compound & symmetry & system & functional & remark & result \\
\hline
cubic C & Fd$\bar{3}$m & Ge_C at the extrinsic Frank partial, Burgers vector 1/3⟨111⟩, line along ⟨110⟩, fault plane (111), core structure: 5/7 ring, with every atom fourfold, one defect per 10.1 Å of line & r2SCAN & - & d$_{NN}$(Ge) at the dislocation core, q = 0 1.81 Å; Löwdin atomic charge of Ge at the dislocation core (defect charge state 0) 0.97 e; core-centre distance of the minimum-energy site, charge 0 2.1 Å; ΔV/V (Voronoi) of its most favorable site in the clean core (q = 0) 18.4 % \\
an extra Ge atom in organosilicate glass (SiCOH) with one methyl group to each Si & - & charge +1, mean over cells' lowest sites & r2SCAN & this method missed its lab check; the glass is a bond-switching model & nearest-neighbor distance of Ge 2.09 Å \\
additional germanium atom in the amorphous La$_2$O$_3$ matrix & - & net charge +4, mean of per-cell minimum-energy sites & r2SCAN & this method missed its lab check; a learned potential made the glass & nearest-neighbor distance of Ge 1.75 Å \\
cubic Si & Fd$\bar{3}$m & germanium impurity on silicon site at an intrinsic (vacancy-type) Frank partial dislocation, Burgers vector 1/3⟨111⟩, line along ⟨110⟩, fault plane (111), core structure: 5/7 ring, with every atom fourfold, one defect per 15.4 Å of line & r2SCAN & - & d$_{NN}$(Ge) at the dislocation core, q = 0 2.42 Å; Löwdin atomic charge of Ge at the dislocation core (defect charge state 0) -0.07 e; core-centre distance of the minimum-energy site, charge 0 3.7 Å; ΔV/V (Voronoi) of its most favorable site in the clean core (q = 0) 9.8 % \\